We ran rev-vdW-DF2 on an ordered monolayer of the alcohol C12H26O (R-OH → RO* + H*, R = dodecyl, H* on a surface anion) on adsorbate-free rutile-type GeO₂(110) (2.8 × 10¹⁴ molecules/cm², 1 per cell) (remark: this kind of calculation missed its lab check; sensitive to the slab's thickness; such tilts were far too large) and found that its tail tilt angle θ from the surface normal is 59 deg.
We ran rev-vdW-DF2 on an ordered monolayer of the alkyne C8H6 (R-C≡CH → RCC* + ½ H2, R = phenyl) on clean cobalt (0001) surface (3.17 × 10¹⁴ molecules/cm², 1 per cell) (remark: this kind of calculation missed its lab check; such tilts were far too large) and found that its tail tilt angle θ from the surface normal is 43 deg.
We ran rev-vdW-DF2 on an ordered monolayer of the thiol C10H5F17S (R-SH → RS* + ½ H2, R = 1H,1H,2H,2H-perfluorodecyl) on bare CoSi2(111), ending in a Si-Co-Si trilayer (2.73 × 10¹⁴ molecules/cm², 1 per cell) (remark: this kind of calculation missed its lab check; such tilts were far too large) and found that its tail tilt angle θ from the surface normal is 46 deg.
We ran rev-vdW-DF2 on an ordered monolayer of the carboxylic acid C8H8O2 (R-COOH → RCOO* + ½ H2, R = benzyl) on clean tungsten (110) surface (3.54 × 10¹⁴ molecules/cm², 1 per cell) (remark: this kind of calculation missed its lab check; such tilts were far too large) and found that its tail tilt angle θ from the surface normal is 72 deg.
We ran rev-vdW-DF2 on an ordered monolayer of the aminosilane C14H16F17NSi (O-H* + R-SiMe2(NMe2) → O-SiMe2R* + HNMe2, R = 1H,1H,2H,2H-perfluorodecyl) on hydroxylated wurtzite ZnO(0001), with 5.6 bridging OH per nm² (2.77 × 10¹⁴ molecules/cm², 1 per cell) (remark: this kind of calculation missed its lab check; the polar slab has an unscreened field; such tilts were far too large) and found that its tail tilt angle θ from the surface normal is 41 deg.
When an ordered monolayer of the phosphonic acid C11H25O4P (R-PO(OH)2 → RPO3H* + ½ H2, R = 11-hydroxyundecyl) on clean iridium (111) surface (3.93 × 10¹⁴ molecules/cm², 1 per cell) is calculated with rev-vdW-DF2 (remark: this kind of calculation missed its lab check; such tilts were far too large), the tail tilt angle θ from the surface normal is 47 deg.